With r2SCAN+rVV10, we obtain for the 197Au Mössbauer spectrum of Ba2AgAuAs2 in P-6m2 a gold quadrupole splitting Δ of 4.98 mm/s, a main component Vzz of the EFG tensor at Au of 46.9 ×10²¹ V/m² and a gold electric field gradient (EFG) asymmetry parameter of 0.00.
With r2SCAN, we obtain for the 197Au Mössbauer spectrum of InAu2Ti2 in P4/mbm, tetragonal a gold quadrupole splitting Δ of -1.15 mm/s, a main component Vzz of the EFG tensor at Au of -10.8 ×10²¹ V/m² and a gold electric field gradient (EFG) asymmetry parameter of 0.00.
Calculations on the 193Ir Mössbauer spectrum of Au2PdIrBa6 in R3, rhombohedral with r2SCAN yield an iridium quadrupole splitting Δ of -0.12 mm/s, a main component Vzz of the EFG tensor at Ir of -0.80 ×10²¹ V/m² and an iridium electric field gradient (EFG) asymmetry parameter of 0.00.
Calculations on the 193Ir Mössbauer spectrum of Zn4IrNi7 in P-1, triclinic with r2SCAN yield an iridium quadrupole splitting Δ of 1.65 mm/s, a main component Vzz of the EFG tensor at Ir of 10.6 ×10²¹ V/m² and an iridium electric field gradient (EFG) asymmetry parameter of 0.30.
With r2SCAN, we obtain for the 193Ir Mössbauer spectrum of IrFe3 in Pmmn, orthorhombic an iridium quadrupole splitting Δ of 1.18 mm/s, a main component Vzz of the EFG tensor at Ir of 7.02 ×10²¹ V/m² and an iridium electric field gradient (EFG) asymmetry parameter of 0.76.
With r2SCAN, we obtain for the 193Ir Mössbauer spectrum of Ir2FeLa2 in Immm, orthorhombic an iridium quadrupole splitting Δ of 4.92 mm/s, a main component Vzz of the EFG tensor at Ir of 28.8 ×10²¹ V/m² and an iridium electric field gradient (EFG) asymmetry parameter of 0.82.
Calculations on the 193Ir Mössbauer spectrum of IrCo in I4_1/amd, tetragonal with r2SCAN yield an iridium quadrupole splitting Δ of -0.38 mm/s, a main component Vzz of the EFG tensor at Ir of -2.48 ×10²¹ V/m² and an iridium electric field gradient (EFG) asymmetry parameter of 0.00.
With r2SCAN+rVV10, we obtain for the 197Au Mössbauer spectrum of ThAuNaTe3 in Cmcm, orthorhombic a gold quadrupole splitting Δ of -0.51 mm/s, a main component Vzz of the EFG tensor at Au of -4.64 ×10²¹ V/m² and a gold electric field gradient (EFG) asymmetry parameter of 0.45.
Calculations on the 193Ir Mössbauer spectrum of IrRuMn2 in P4/mmm, tetragonal with r2SCAN yield an iridium quadrupole splitting Δ of 1.29 mm/s, a main component Vzz of the EFG tensor at Ir of 8.37 ×10²¹ V/m² and an iridium electric field gradient (EFG) asymmetry parameter of 0.00.
With r2SCAN, we obtain for the 193Ir Mössbauer spectrum of Ir2Ge3 in R-3c an iridium quadrupole splitting Δ of -3.72 mm/s, a main component Vzz of the EFG tensor at Ir of -24.1 ×10²¹ V/m² and an iridium electric field gradient (EFG) asymmetry parameter of 0.00.
Calculations on the 197Au Mössbauer spectrum of AuCu4Pd5 in P4/mmm, tetragonal with r2SCAN yield a gold quadrupole splitting Δ of 0.03 mm/s, a main component Vzz of the EFG tensor at Au of 0.32 ×10²¹ V/m² and a gold electric field gradient (EFG) asymmetry parameter of 0.00.
Calculations on the 197Au Mössbauer spectrum of Al2Au2MgBa in P-3m1, trigonal with r2SCAN yield a gold quadrupole splitting Δ of 1.12 mm/s, a main component Vzz of the EFG tensor at Au of 10.6 ×10²¹ V/m² and a gold electric field gradient (EFG) asymmetry parameter of 0.00.
Calculations on the 193Ir Mössbauer spectrum of IrNiFeW in I-4m2, tetragonal with r2SCAN yield an iridium quadrupole splitting Δ of -1.61 mm/s, a main component Vzz of the EFG tensor at Ir of -10.4 ×10²¹ V/m² and an iridium electric field gradient (EFG) asymmetry parameter of 0.00.
With r2SCAN, we obtain for the 197Au Mössbauer spectrum of In4AuSc5 in P4/mmm, tetragonal a gold quadrupole splitting Δ of 0.83 mm/s, a main component Vzz of the EFG tensor at Au of 7.78 ×10²¹ V/m² and a gold electric field gradient (EFG) asymmetry parameter of 0.00.
Calculations on the 197Au Mössbauer spectrum of Au6Cs4Se5 in P31m, trigonal with r2SCAN+rVV10 yield a gold quadrupole splitting Δ of -5.13 mm/s, a main component Vzz of the EFG tensor at Au of -48.2 ×10²¹ V/m² and a gold electric field gradient (EFG) asymmetry parameter of 0.12.
With r2SCAN, we obtain for the 193Ir Mössbauer spectrum of IrTl2Na2O6 in C2/m, monoclinic an iridium quadrupole splitting Δ of 2.19 mm/s, a main component Vzz of the EFG tensor at Ir of 13.9 ×10²¹ V/m² and an iridium electric field gradient (EFG) asymmetry parameter of 0.37.
With r2SCAN, we obtain for the 197Au Mössbauer spectrum of SrCuAuSi2 in I-4m2 a gold quadrupole splitting Δ of -0.37 mm/s, a main component Vzz of the EFG tensor at Au of -3.51 ×10²¹ V/m² and a gold electric field gradient (EFG) asymmetry parameter of 0.00.
With r2SCAN, we obtain for the 197Au Mössbauer spectrum of AuAgTiHf in P4mm, tetragonal a gold quadrupole splitting Δ of -1.98 mm/s, a main component Vzz of the EFG tensor at Au of -18.7 ×10²¹ V/m² and a gold electric field gradient (EFG) asymmetry parameter of 0.00.
Calculations on the 197Au Mössbauer spectrum of Zn3AuBa2Ge4 in P-4m2, tetragonal with r2SCAN yield a gold quadrupole splitting Δ of -0.48 mm/s, a main component Vzz of the EFG tensor at Au of -4.50 ×10²¹ V/m² and a gold electric field gradient (EFG) asymmetry parameter of 0.00.
With r2SCAN, we obtain for the 197Au Mössbauer spectrum of AuPd4Ti4 in I4/mmm, tetragonal a gold quadrupole splitting Δ of -1.35 mm/s, a main component Vzz of the EFG tensor at Au of -12.7 ×10²¹ V/m² and a gold electric field gradient (EFG) asymmetry parameter of 0.00.
Calculations on the 193Ir Mössbauer spectrum of BaCuIrO5 in C2/c with r2SCAN yield an iridium quadrupole splitting Δ of 1.67 mm/s, a main component Vzz of the EFG tensor at Ir of 9.79 ×10²¹ V/m² and an iridium electric field gradient (EFG) asymmetry parameter of 0.81.
Calculations on the 193Ir Mössbauer spectrum of Y4IrSn3 in Pmm2 with r2SCAN yield an iridium quadrupole splitting Δ of 2.10 mm/s, a main component Vzz of the EFG tensor at Ir of 13.3 ×10²¹ V/m² and an iridium electric field gradient (EFG) asymmetry parameter of 0.36.
With r2SCAN, we obtain for the 193Ir Mössbauer spectrum of Sn3IrNi4La2 in P-4m2, tetragonal an iridium quadrupole splitting Δ of 0.45 mm/s, a main component Vzz of the EFG tensor at Ir of 2.90 ×10²¹ V/m² and an iridium electric field gradient (EFG) asymmetry parameter of 0.00.
Calculations on the 197Au Mössbauer spectrum of Au2AgGe in P4/mmm with r2SCAN yield a gold quadrupole splitting Δ of -1.82 mm/s, a main component Vzz of the EFG tensor at Au of -17.1 ×10²¹ V/m² and a gold electric field gradient (EFG) asymmetry parameter of 0.00.
With r2SCAN, we obtain for the 197Au Mössbauer spectrum of AuNb5Ta2 in I4/mmm, tetragonal a gold quadrupole splitting Δ of -0.05 mm/s, a main component Vzz of the EFG tensor at Au of -0.43 ×10²¹ V/m² and a gold electric field gradient (EFG) asymmetry parameter of 0.00.
Calculations on the 197Au Mössbauer spectrum of Mg2RhAu in P4/mmm with r2SCAN yield a gold quadrupole splitting Δ of -2.37 mm/s, a main component Vzz of the EFG tensor at Au of -22.4 ×10²¹ V/m² and a gold electric field gradient (EFG) asymmetry parameter of 0.00.
Calculations on the 197Au Mössbauer spectrum of Ga4Au2Ca3 in C2/m, monoclinic with r2SCAN yield a gold quadrupole splitting Δ of 4.63 mm/s, a main component Vzz of the EFG tensor at Au of 43.6 ×10²¹ V/m² and a gold electric field gradient (EFG) asymmetry parameter of 0.11.
With r2SCAN, we obtain for the 197Au Mössbauer spectrum of AuPt2RhMg4 in R-3m, rhombohedral a gold quadrupole splitting Δ of 0.24 mm/s, a main component Vzz of the EFG tensor at Au of 2.28 ×10²¹ V/m² and a gold electric field gradient (EFG) asymmetry parameter of 0.00.
With r2SCAN, we obtain for the 193Ir Mössbauer spectrum of Ir2TiMg2 in Cmmm, orthorhombic an iridium quadrupole splitting Δ of 0.51 mm/s, a main component Vzz of the EFG tensor at Ir of 3.30 ×10²¹ V/m² and an iridium electric field gradient (EFG) asymmetry parameter of 0.16.
Calculations on the 197Au Mössbauer spectrum of Ga2AuAgCa in Imm2, orthorhombic with r2SCAN yield a gold quadrupole splitting Δ of 1.86 mm/s, a main component Vzz of the EFG tensor at Au of 16.6 ×10²¹ V/m² and a gold electric field gradient (EFG) asymmetry parameter of 0.59.
With r2SCAN, we obtain for the 193Ir Mössbauer spectrum of IrFeCaSi2 in I-4m2, tetragonal an iridium quadrupole splitting Δ of 0.81 mm/s, a main component Vzz of the EFG tensor at Ir of 4.73 ×10²¹ V/m² and an iridium electric field gradient (EFG) asymmetry parameter of 0.85.
With r2SCAN, we obtain for the 197Au Mössbauer spectrum of Y2AuAl8 in P4/mmm a gold quadrupole splitting Δ of 0.94 mm/s, a main component Vzz of the EFG tensor at Au of 8.83 ×10²¹ V/m² and a gold electric field gradient (EFG) asymmetry parameter of 0.00.